Computed values

In experiments on Tl3PS4 (K3PS4 type, Pnma), the density is 6.04 g/cm³ (X-ray density, X-ray diffraction).
Task: estimate the rev-vdW-DF2 result for Tl3PS4 (I-43m).
Answer: density 5.86 g/cm³ and energy above competing phases 51 meV/atom

Task: estimate the DFT (PBE) result for intermetallic NiBe$_2$ (No. 139).
Answer: density 4.92 g/cm³, energy above competing phases 40 meV/atom, cohesive energy 4.39 eV/atom and states at Fermi level 0.45 per eV per atom

Measurements on ZnSO4 (Pnma) find a cohesive energy of 2389 kJ/mol (enthalpy of atomisation at 298.15 K). Measurements on ZnSO4 (orthorhombic, Pnma) find a density of 3.8 g/cm³ (298 K).
Task: estimate the r2SCAN meta-GGA result for ZnSO$_4$ (No. 82).
Answer: density 2.99 g/cm³, energy above competing phases 15 meV/atom and cohesive energy 4.18 eV/atom

Q: What does r2SCAN meta-GGA give for barium palladium antimonide (Ba$_2$PdSb) (No. 225)?
A: The density is 6.17 g/cm³, the energy above competing phases is 251 meV/atom, the cohesive energy is 3.49 eV/atom and the states at Fermi level is 0.28 per eV per atom.

Q: What does r2SCAN meta-GGA give for intermetallic Y$_3$Pd$_5$ (No. 63)?
A: The density is 8.44 g/cm³, the energy above competing phases is -12 meV/atom, the cohesive energy is 5.04 eV/atom and the states at Fermi level is 0.35 per eV per atom.

Task: estimate the r2SCAN meta-GGA result for gadolinium nickel arsenide (GdNiAs) (No. 187).
Answer: density 8.64 g/cm³, energy above competing phases 31 meV/atom, cohesive energy 4.98 eV/atom and states at Fermi level 0.35 per eV per atom

Q: What does DFT (PBE) give for intermetallic BaHg (No. 221)?
A: The density is 7.55 g/cm³, the energy above competing phases is -89 meV/atom, the cohesive energy is 1.58 eV/atom and the states at Fermi level is 0.71 per eV per atom.

Task: estimate the r2SCAN meta-GGA result for MgWO4·2H2O (P21/c).
Answer: density 3.71 g/cm³, energy above competing phases 19 meV/atom and cohesive energy 4.84 eV/atom

Q: What does r2SCAN meta-GGA give for intermetallic Re$_2$Os$_2$Ir (No. 63)?
A: The density is 22.03 g/cm³, the energy above competing phases is -4 meV/atom, the cohesive energy is 7.88 eV/atom and the states at Fermi level is 0.52 per eV per atom.

Q: What does r2SCAN meta-GGA give for calcium zinc sulfide (CaZn$_{25}$S$_{26}$) (No. 146)?
A: The density is 4.02 g/cm³ and the cohesive energy is 3.24 eV/atom.

Task: estimate the r2SCAN meta-GGA result for Li$_2$Hf$_5$(CN$_2$)$_2$N$_6$ (No. 164).
Answer: density 8.07 g/cm³, energy above competing phases 47 meV/atom and cohesive energy 6.49 eV/atom

Task: estimate the r2SCAN meta-GGA result for intermetallic TmPdGa$_2$ (No. 63).
Answer: density 9.67 g/cm³, energy above competing phases -37 meV/atom and states at Fermi level 0.37 per eV per atom

Q: What does r2SCAN meta-GGA give for Si$_4$BC$_4$P (No. 160)?
A: The density is 3.14 g/cm³, the energy above competing phases is 59 meV/atom and the cohesive energy is 6.15 eV/atom.

Task: estimate the DFT (PBEsol) result for TaO(AsO$_4$) (No. 85).
Answer: density 6.40 g/cm³

Task: estimate the r2SCAN+rVV10 result for 2H-YCuO$_2$ (No. 194).
Answer: density 5.04 g/cm³, energy above competing phases 35 meV/atom and cohesive energy 6.14 eV/atom

Experiment gives Na3PS4 (cubic, I-43m) a density of 2.2 g/cm³ (approximate value).
Q: What does r2SCAN meta-GGA give for tetragonal Na$_3$PS$_4$?
A: The density is 2.22 g/cm³, the energy above competing phases is -46 meV/atom and the cohesive energy is 3.36 eV/atom.

Q: What does r2SCAN meta-GGA give for intermetallic LaCu$_4$Ag (No. 216)?
A: The density is 8.71 g/cm³, the energy above competing phases is 9 meV/atom, the cohesive energy is 3.88 eV/atom and the states at Fermi level is 0.42 per eV per atom.

When PbClF (P4/nmm) is measured, the density is 7.05 g/cm³ (tetragonal, 298 K).
Task: estimate the r2SCAN meta-GGA result for matlockite (PbClF) (No. 129).
Answer: density 7.09 g/cm³, energy above competing phases -42 meV/atom and cohesive energy 3.68 eV/atom

Task: estimate the r2SCAN+rVV10 result for Cd(H$_2$PO$_2$)$_2$ (No. 15).
Answer: density 3.13 g/cm³, energy above competing phases 50 meV/atom and cohesive energy 3.85 eV/atom

Task: estimate the r2SCAN meta-GGA result for RhF2 (P21/c).
Answer: density 5.94 g/cm³ and cohesive energy 3.79 eV/atom

Task: estimate the r2SCAN+D4 result for α-ZrNCl (No. 59).
Answer: density 3.90 g/cm³ and energy above competing phases 50 meV/atom

As measured, ScCl3 (R-3) has a density of 2.39 g/cm³ (rhombohedral, 298 K, X-ray density).
Task: estimate the optB86b-vdW result for scandium chloride (ScCl$_3$) (No. 148).
Answer: density 2.47 g/cm³

Task: estimate the r2SCAN meta-GGA result for intermetallic BaMgPd (No. 129).
Answer: density 5.19 g/cm³, energy above competing phases 5 meV/atom, cohesive energy 3.11 eV/atom and states at Fermi level 0.30 per eV per atom

Task: estimate the r2SCAN meta-GGA result for intermetallic ThNiSn (No. 62).
Answer: density 10.35 g/cm³, energy above competing phases 145 meV/atom, cohesive energy 5.21 eV/atom and states at Fermi level 0.36 per eV per atom

Q: What does r2SCAN meta-GGA give for intermetallic Rh$_2$InSn$_2$ (No. 164)?
A: The density is 9.55 g/cm³, the energy above competing phases is -3 meV/atom, the cohesive energy is 4.39 eV/atom and the states at Fermi level is 0.23 per eV per atom.

Task: estimate the r2SCAN+rVV10 result for Tl$_3$SbO$_3$ (No. 14).
Answer: density 8.55 g/cm³, energy above competing phases 2 meV/atom and cohesive energy 3.65 eV/atom

Task: estimate the r2SCAN meta-GGA result for Hg$_2$AsCl$_2$ (No. 12).
Answer: density 6.97 g/cm³, energy above competing phases -1 meV/atom and cohesive energy 1.85 eV/atom

Experimentally, CsBaI3 (phase not stated) has a density of 4.8 g/cm³ (single crystal, Eu-doped).
Q: What does r2SCAN+rVV10 give for cesium barium iodide (CsBaI$_3$) (No. 63)?
A: The density is 4.27 g/cm³ and the cohesive energy is 3.42 eV/atom.

Q: What does r2SCAN meta-GGA give for thorium iridium germanide (ThIrGe$_3$) (No. 107)?
A: The density is 10.91 g/cm³, the energy above competing phases is 48 meV/atom, the cohesive energy is 5.59 eV/atom and the states at Fermi level is 0.32 per eV per atom.

Task: estimate the r2SCAN+rVV10 result for indium gallium sulfide (InGaS$_3$) (No. 36).
Answer: density 4.18 g/cm³, energy above competing phases -9 meV/atom and cohesive energy 3.78 eV/atom

Q: What does r2SCAN+rVV10 give for Sr$_{11}$Te$_9$Cl$_4$ (No. 166)?
A: The density is 4.47 g/cm³, the energy above competing phases is 6 meV/atom and the cohesive energy is 4.29 eV/atom.

Task: estimate the DFT (PBE) result for CuSe2 (Pnnm).
Answer: density 6.13 g/cm³, energy above competing phases 2 meV/atom, cohesive energy 3.01 eV/atom and states at Fermi level 0.51 per eV per atom